First-principles data

crystal, space group, method, G [GPa], Young's modulus E [GPa], Poisson ratio, density ρ [g/cm³], bulk modulus −V(∂P/∂V) [GPa], universal anisotropy index A^U
Ca3Mg2Sn4, C2/m, DFT-r2SCAN, 26.1, 64.7, 0.24, 4.22, 41.2, 0.56
Ba5SrBi4, C2/m, r2SCAN+rVV10, 11.2, 29.3, 0.31, 5.90, 24.7, 0.84
BaCuSe2, P4/nmm, r2SCAN+rVV10, 20.6, 54.7, 0.33, 5.94, 52.8, 0.97
BaSrCa2Se4, P2/m, r2SCAN+rVV10, 30.4, 75.4, 0.24, 4.38, 48.1, 0.61
Cs2KCoF6, Immm, r2SCAN+U, 16.8, 44.2, 0.32, 4.35, 40.6, 0.43
Ba7BiSe5, Cmcm, r2SCAN+rVV10, 18.4, 46.6, 0.27, 5.15, 33.5, 0.39
Cr12P7, P-6, DFT-r2SCAN, 95.1, 217, 0.14, 5.77, 99.8, 0.10
LaNiRhSnP, P4/nmm, DFT-r2SCAN, 69.9, 178, 0.28, 8.29, 132, 0.34